First-principles data

Compound & Symmetry & Method & Result \\
\hline
PuSm2Ca3N6 & C2/m, no. 12 & r²SCAN & absolute local spin moment on Pu with SOC included and 4f moments omitted 2.08 Bohr magnetons; net spin magnetisation M$_{spin}$ of the non-4f electrons with SOC 1.90 μB per formula unit \\
PuTb2Ca3N6 & C2/m, no. 12 & r²SCAN & absolute local spin moment on Pu with SOC included and 4f moments omitted 2.15 Bohr magnetons; net spin magnetisation M$_{spin}$ of the non-4f electrons with SOC 1.90 μB per formula unit \\
Cs$_{3}$Er$_{2}$NpS$_{6}$ & C2/m, #12 & r2SCAN+rVV10 & absolute local spin moment on Np with SOC included and 4f moments omitted 3.49 Bohr magnetons \\